DFT results

Nb$_{5}$CrCN$_{5}$ in Pm, Bi on the Nb site (Bi$_{Nb}$) (site 5 of 5), 1 out of 10
functional: MS0
remark: not the ground state
N(E) within ~0.4 eV of E$_{F}$: 0.335 states/eV per atom
spin polarisation of the electronic states near the Fermi level: 2.73 %
total magnetic moment per cell: 5.664 μB
highest spin moment of any atom: 2.857 μB

WMo4Si3 in I4/mcm, (101) surface, 4.4 Å film
functional: r²SCAN+SOC
remark: doubtful: it includes the strain energy of another functional's geometry
specific surface energy: 2.31 J/m²

Ca$_{4}$MgIn$_{3}$ in R$\bar{3}$m
functional: DFT-PBEsol
elastic-constant Debye temperature T$_{D}$: 259.4 K

Au$_{3}$GaAl$_{2}$ in P2$_{1}$/m, neutral Ga antisite on the Al site (Ga$_{Al}$) (8-fold site), periodic cell with 24 atoms
functional: r²SCAN+D3(BJ)-ATM
N(E) within ~0.4 eV of E$_{F}$: 0.252 states/eV per atom

Nb$_{3}$S in C2, Ta on the Nb site (Ta$_{Nb}$) (4-fold site), 1 out of 24
functional: DFT-PBEsol
N(E) within ~0.4 eV of E$_{F}$: 0.626 states/eV per atom

ilmenite nickel titanium trioxide in R$\bar{3}$, Bi on the Ti site (Bi$_{Ti}$), 7.14% Bi substitution
functional: DFT-PBEsol
remark: not the ground state
unit-cell parameter a: 5.042 Å
c lattice constant: 13.57 Å
mean distance between the dopant and its 6 nearest neighbours: 2.249 Å
ΔV/V (per-atom volumes): 1.675 %

NbSn3S8, sheet
functional: DFT (r2SCAN)
N(E) within ~0.4 eV of E$_{F}$: 0.200 states/eV per atom

MgYPd in P$\bar{6}$2m, Cd on the Mg site (Cd$_{Mg}$), 1 out of 9
functional: DFT-PBEsol
N(E) within ~0.4 eV of E$_{F}$: 0.733 states/eV per atom